With WC, we obtain for BaAu₂Se₂ [I4/mmm] a bulk elastic modulus of 68 GPa. With MACE-MPA-0 (machine-learned potential), we obtain for normal spinel copper(II) gallate a bulk elastic modulus of 145 GPa. Calculations on ordered InSe₀.₇₅S₀.₂₅ [P3m1] with PET-MAD-S 1.6+D3(BJ) (machine-learned potential) yield a bulk elastic modulus of 30 GPa. Calculations on MgAl4ZrN6 [Cm] with PET-OMAD-S (machine-learned potential) yield a bulk elastic modulus of 170 GPa.